Simulation summary

Calculations on randomly distributed Ti vacancies in TiSi2 in Cmcm (concentration 36% on the titanium sublattice, 12.1 per 100 sites overall) with DFT-PBEsol (remark: a cell changed shape, which a film might not allow) yield a typical nearest-neighbor distance d(Ti–Ti) of 3.13 angstrom, a typical nearest-neighbor distance from Ti to Si of 2.53 angstrom and a typical nearest-neighbor distance d(Si–Si) of 2.43 angstrom.

With r2SCAN+rVV10, we obtain for I-covered Al(111) at a coverage of 10.9 I atoms/nm², starting from the clean surface (surface area of 0.83 nm² per cell) (remark: a rebuilt layer, which a real surface needn't reach) a mean Bader charge before modification of surface Al bonded to 1 I of the added atoms of 0.01 e, a mean net atomic charge (Bader) after modification, surface Al with 1 added I neighbors of 0.31 e, an initial mean bond distance to back-bonded Al neighbours, intact bonds, for surface Al that takes up 1 added I of 2.834 angstrom and an average backbond length to Al after the modification for surface Al bound to 1 of the added I (intact backbonds only) of 2.807 angstrom.

Calculations on the reaction Hf-O + H2 → Hf-H + H-O of one molecule with one Hf-O bond in amorphous HfSiO4 network (at one representative 2.07 Å Hf–O bond, attacked Hf coordinated by 6 O, leaving O by 1 Si and 2 Hf at 100° and 141° to that bond) with rev-vdW-DF2 on r2SCAN+rVV10 geometries (remark: not checked against measurements; a learned potential made the glass; the search is unsure in glasses with a metal) yield a pre-reactive complex energy relative to the separated reactants (free molecule and empty glass) of 0.24 eV.

Calculations on an O atom (bonded to 1 In, 1 Ga and 2 Zn at 1.86 to 2.21 Å) in amorphous In-Ga-Zn oxide (In:Ga:Zn = 3:1:2) (defect-free, quenched sample 2) with HSE06 on r2SCAN geometries (remark: such values missed their lab check; a learned potential made the glass) yield an electric quadrupole coupling constant C_Q of the O-17 nucleus of -3.22 MHz.

Calculations on N,N-dimethylaniline adsorbed on a-HfO2 slab with 6.7 surface OH per nm² (A = 1.19 nm² per cell) with transition-state theory on rev-vdW-DF2//r2SCAN+rVV10 (remark: not checked against measurements; one patch of a glass that a learned potential made) yield a k_B T² d ln k_des/dT for molecular desorption at 250 °C of 0.84 eV, a log10 k_des (k_des in s⁻¹) for desorption of the intact molecule at 150 °C of 8.7, a log10 k_des (k_des in s⁻¹) for desorption of the intact molecule at 250 °C of 10.6, a log10 k_des (k_des in s⁻¹) for desorption of the intact molecule at 350 °C of 11.9 and a log10 k_des (k_des in s⁻¹) for desorption of the intact molecule at 450 °C of 12.8.

Calculations on Co(ads) on CoSi2(110), mixed Co–Si termination (in-plane cell area 1.21 nm²) with optB88-vdW//rev-vdW-DF2 (remark: not checked against measurements; the surface itself rearranges; lies above a mixture of thinner and denser layers in rev-vdW-DF2) yield an E_form per adsorbate (mean, 9.9 nm⁻², μ_Co = bulk Co) of 0.04 eV and an E_form per adsorbate (mean, 14.8 nm⁻², μ_Co = bulk Co) of 0.23 eV.

Calculations on breakdown of CH2C(C)C(C)CH already adsorbed on ruthenium (10-11) into CH2CC* and CHCC* with rev-vdW-DF2 (remark: not checked against measurements) yield an energy of reaction with all species adsorbed separately of -0.16 eV.

With r2SCAN+rVV10, we obtain for the band of the rock of CH2 bonded to C and N (mixed with the rock of CH3 bonded to C; the lower in wavenumber of 2 such; one mode per cell) at the reacting site after the step N-H* + Hf(NEtMe)4 → N-Hf(NEtMe)3* + HNEtMe on (10-10) face of AlN whose topmost Al atoms each carry one NH2 and whose topmost N atoms each carry one H (in-plane cell area of 0.9 nm²) (remark: not checked against measurements; noisy force constants; the product may have lower forms) an infrared intensity per cell for polarization perpendicular to the surface of 5.5 km/mol.

With r2SCAN+rVV10, we obtain for SmAlO3 with the ilmenite structure (no external stress) (remark: not checked against measurements; the ilmenite-type cell's phonons weren't tested) an energy with the perovskite phase taken as zero of 1344.2 meV per formula unit.

Calculations on AlH3(N(CH3)3)/IrAl(110) (Al/Ir termination) with detailed balance with unit sticking on optB88-vdW//rev-vdW-DF2 (remark: the same calculation in rev-vdW-DF2 missed its lab check on binding energies) yield a common logarithm of the desorption rate coefficient k_des in s⁻¹ at 200 °C of -19.3, a common logarithm of the desorption rate coefficient k_des in s⁻¹ at 300 °C of -13.0 and a common logarithm of the desorption rate coefficient k_des in s⁻¹ at 400 °C of -8.6.

With harmonic transition-state theory on RPBE//rev-vdW-DF2, we obtain for the reaction Ir(cod)* + O* → Ir(cyclo[CCH2CH2CHCHCH2CH2CH])* + OH* on Ir(111) (cod: 1,5-cyclooctadiene) a lg(k_f/s⁻¹) at 200 °C, site-normalised, unit coverages of -0.9, a lg(k_f/s⁻¹) at 300 °C, site-normalised, unit coverages of 1.5, a lg(k_f/s⁻¹) at 400 °C, site-normalised, unit coverages of 3.3 and a log10 k_b (s⁻¹ per site, unit coverages) at 300 °C of 6.6.

Calculations on the ionization of the monoanion [NbOF2(OH)2(H2O)]⁻ to the dianion [NbOF2(OH)3]²⁻ and H⁺ in aqueous media with ωB97M-V/SMD//B3LYP-D4 with 12 explicit outer waters plus a DLPNO-CCSD(T) correction found without them (remark: the same calculation in ωB97M-V/SMD missed its lab check; the method's mean absolute error on like measurements is 1.9 log units) yield an acid ionization constant (pK_a) at 25 °C of 8.6.

Calculations on gaseous POF2 (name: difluorooxophosphorus) with binary-encounter-Bethe (BEB) theory on Hartree-Fock orbitals with an ωB97M-V threshold (remark: not checked against measurements) yield a σ_ion (total, electron impact, 100 eV) of 5.39 Å², a σ_ion (total, electron impact, 200 eV) of 4.89 Å², a σ_ion (total, electron impact, 500 eV) of 3.19 Å² and a σ_ion (total, electron impact, 1000 eV) of 2.02 Å².

Calculations on the aqueous conversion of [Fe(CN)5(H2O)]³⁻ (octahedral, singlet, ligand bound by 5 C) to [Fe(CN)5]³⁻ (square pyramidal, singlet, ligand bound by 5 C) (balanced by liquid water; ligand, in any protonation state: cyanide) with LC-ωPBE-D3(BJ)/SMD//B3LYP-D4 with no outer waters (remark: not checked against measurements; a species may have a lower form) yield a standard Gibbs free energy change at 25 °C of 21.7 kJ/mol.

With ωB97M-V//ωB97X-D3(BJ), we obtain for the reaction TaCl5(g) + SiH4(g) → Ta(SiH3)Cl4(g) + HCl(g) an Eckart tunneling coefficient of the highest-lying transition state at 100 °C of 1, an Eckart tunneling coefficient of the highest-lying transition state at 200 °C of 1, an Eckart tunneling coefficient of the highest-lying transition state at 300 °C of 1 and an Eckart tunneling coefficient of the highest-lying transition state at 400 °C of 1.

Calculations on the reaction O-H* + MoF6 → O-MoF5* + HF at a full inhibitor layer of acetylacetone (enol) (bound by Hacac → C5H7O2* + H*; 0.7 per nm²) on a-SiO2 slab with 4.1 surface OH per nm² (A = 1.45 nm² per cell) with optB88-vdW//r2SCAN+rVV10 (remark: not checked against measurements; one patch of a glass that a learned potential made; the slab has a lower form) yield a TS energy relative to separated reactants of -0.01 eV, a barrier height measured from the adsorbed state of 0.84 eV, a ΔE_r for forming the adsorbed products from the non-interacting reactants of -0.65 eV and an overall reaction energy, separated reactants to separated products of -0.18 eV.

Calculations on the reaction Si-O + H2 → Si-H + H-O of one molecule with one Si-O bond in FSG dielectric (SiOF) with [F] = 7 at.% (Si36F8O68) (for one representative 1.62 Å Si–O bond, attacked Si coordinated by 4 O, leaving O by 2 Si, Si–O–Si angle 128°) with r2SCAN on r2SCAN+rVV10 geometries (remark: the same calculation in r2SCAN+rVV10 missed its lab check on reaction energies; the glass is a bond-switching model) yield a reaction energy ΔE referenced to the isolated molecule and the bare glass, negative if favorable of 1.33 eV.

With harmonic transition-state theory on optB88-vdW//rev-vdW-DF2, we obtain for the surface reaction cyclo[CCH2CHCHCHCH2CH2CH](ads) → cyclo[CCHCH2CH2CHCHCHCH](ads) + H(ads) on IrSi(011) (Si termination, b < a < c setting) (remark: the same calculation in rev-vdW-DF2 missed its lab check on barriers) a log10 of the forward rate coefficient in s⁻¹ at 200 °C of 8.7, a log10 of the forward rate coefficient in s⁻¹ at 300 °C of 9.5, a log10 of the forward rate coefficient in s⁻¹ at 400 °C of 10.1 and a log10 k_b (s⁻¹ per site, unit coverages) at 300 °C of 10.8.

Calculations on the gas-phase dissociative ionization e⁻ + InMe2(NH2) → InMe(NH2) + CH3⁺ + 2 e⁻ with B2GP-PLYP-D3(BJ)//ωB97X-D3(BJ) (remark: not checked against measurements) yield a reaction threshold energy from thermochemistry at 0 K of 12.44 eV.

Calculations on a Zn atom (bonded to 4 O at 1.92 to 2.04 Å) in low-density amorphous InGaZnO4 (4.75 g/cm³) (undefected host, quenched structure no. 5) with r2SCAN with semicore states (remark: such values missed their lab check; a learned potential made the glass) yield a C_Q(⁶⁷Zn) of 31.7 MHz.

With DFT-HSE06, we obtain for the B-Zn pair (BSi–ZnSi) in diamond cubic Si (global-minimum configuration found for each charge state) (remark: the pair may not be bound) a formation energy change ΔE_form at the VBM for defect charge -2 and a -1.5% hydrostatic change in cell volume of -123 meV, a formation energy change ΔE_form at the VBM for defect charge -2 and a +1.5% hydrostatic change in cell volume of 111 meV, a change in defect formation energy at -2% biaxial strain in the (001) plane, most favorable orientation, charge state -2, Fermi level at the VBM of -438 meV, a change in defect formation energy at +2% biaxial strain in the (001) plane, most favorable orientation, charge state -2, Fermi level at the VBM of -180 meV, a formation enthalpy change of the defect in charge state -2 with uniaxial loading along [110] to -1% strain, preferred orientation, Fermi energy at the valence-band edge of -216 meV and a formation enthalpy change of the defect in charge state -2 with uniaxial loading along [110] to +1% strain, preferred orientation, Fermi energy at the valence-band edge of -49 meV.

With r2SCAN+rVV10, we obtain for P42/nmc tetragonal Hf0.5Zr0.5O2, Ca on 6.25% of cation sites, compensating O vacancies on 3.12% of O sites (in-plane lattice fixed to the polar phase's (111) plane at +2% biaxial strain, most stable orientation of this phase, one Hf15Zr15Ca2O62 special quasirandom structure) (remark: the tetragonal cell is distorted, and is tetragonal only on average) an average Bader charge of Ca of 1.60 e, an average Bader charge of Hf of 2.73 e, an average Bader charge of Zr of 2.69 e and an average Bader charge of O of -1.36 e.

With B2GP-PLYP-D3(BJ)//ωB97X-D3(BJ), we obtain for gaseous IrBr (name: iridium monobromide) (remark: the singlet is spin-contaminated, so the true gap is probably about twice this) a ΔE(triplet → singlet) excluding zero-point energy of 0.38 eV.

Calculations on interstitial B diffusion in AlTi in P4/mmm (fastest direction: [001]) with RPBE + harmonic transition-state theory on rescaled r2SCAN geometries and vibrations (remark: not checked against measurements; run without spin, though r2SCAN would give the crystal moments) yield a log10 diffusivity (m²/s, T = 100 °C) of -33.0, a log10 diffusivity (m²/s, T = 400 °C) of -20.6, a log10 diffusivity (m²/s, T = 800 °C) of -14.8, a diffusion E_a (local Arrhenius slope, 400 °C) of 2.06 eV and a log₁₀ of the diffusivity prefactor in m²/s at 400 °C of -5.1.